First-principles data

CdZnSeTe (P3m1), +0.5% biaxial strain in the (0001) plane by PET-OMat-S (machine-learned potential) → E(ε) − E(0) 0.337 meV per atom, mean in-plane normal stress in the tension-positive convention 0.361 GPa
cobalt ferrite (CoFe2O4) (Fd-3m), biaxial ε_∥ = -1%, (001) plane by rigid-ion Morse (force field) → E(ε) − E(0) 1.416 meV per atom, mean in-plane normal stress in the tension-positive convention -2.232 GPa
SnGe7 (P3m1), biaxial ε_∥ = -1.5%, (0001) plane by SevenNet-0 (machine-learned potential) → E(ε) − E(0) 1.952 meV per atom, mean in-plane normal stress in the tension-positive convention -0.828 GPa
Ta2O5 (Pmmn), -0.5% biaxial strain in the (001) plane by PET-OMAD-S (machine-learned potential) (remark: doubtful) → E(ε) − E(0) 1.171 meV per atom, mean in-plane normal stress in the tension-positive convention -2.611 GPa